First-principles data

With r2SCAN, we obtain for SrYPt2As2 (space group P63/mmc) a wavelength (dip in reflectance) of 430 nm and a reflectance (dip in reflectance) of 28 %.

With r2SCAN+rVV10, we obtain for BaMgSnSb2 (space group Cmc21, orthorhombic) a wavelength (dip in reflectance) of 540 nm and a reflectance (dip in reflectance) of 45 %.

Calculations on Mg4MoRh5 (space group P4/mmm, tetragonal) with r2SCAN yield a wavelength (dip in reflectance) of 390 nm and a reflectance (dip in reflectance) of 48 %.

Calculations on Nb6InSi (space group Pm-3, cubic) with r2SCAN yield a wavelength (dip in reflectance) of 480 nm and a reflectance (dip in reflectance) of 52 %.

With r2SCAN, we obtain for CaPd3 (space group Pm-3m, cubic) a wavelength (dip in reflectance) of 610 nm and a reflectance (dip in reflectance) of 47 %.

With r2SCAN, we obtain for MgZn4Al2 (space group I4/mmm, tetragonal) a wavelength (dip in reflectance) of 720 nm and a reflectance (dip in reflectance) of 77 %.

Calculations on BaSrAgAu (space group F-43m, cubic) with r2SCAN yield a wavelength (dip in reflectance) of 580 nm and a reflectance (dip in reflectance) of 26 %.

With r2SCAN, we obtain for V3Rh (space group Pm-3n) a wavelength (dip in reflectance) of 390 nm and a reflectance (dip in reflectance) of 53 %.

Calculations on YZr4N6 (space group Cmcm, orthorhombic) with r2SCAN yield a wavelength (dip in reflectance) of 700 nm and a reflectance (dip in reflectance) of 11 %.

Calculations on ZrPdZn2 (space group Cmcm, orthorhombic) with r2SCAN yield a wavelength (dip in reflectance) of 650 nm and a reflectance (dip in reflectance) of 53 %.

With r2SCAN, we obtain for HfTiW (space group Imma, orthorhombic) a wavelength (dip in reflectance) of 660 nm and a reflectance (dip in reflectance) of 53 %.

With r2SCAN, we obtain for HfZnAl (space group P63/mmc, hexagonal) a wavelength (dip in reflectance) of 460 nm and a reflectance (dip in reflectance) of 44 %.

Calculations on CaCo3Ga2 (space group P6/mmm, hexagonal) with r2SCAN yield a wavelength (dip in reflectance) of 410 nm and a reflectance (dip in reflectance) of 45 %.

With r2SCAN, we obtain for ordered Hf0.5Zr0.5Ga (space group Amm2, orthorhombic) a wavelength (dip in reflectance) of 480 nm and a reflectance (dip in reflectance) of 38 %.

With r2SCAN, we obtain for ScTi2Ir9 (space group P4/mmm) a wavelength (dip in reflectance) of 700 nm and a reflectance (dip in reflectance) of 49 %.

With r2SCAN+rVV10, we obtain for VS2 (space group R-3m, rhombohedral) a wavelength (dip in reflectance) of 400 nm and a reflectance (dip in reflectance) of 26 %.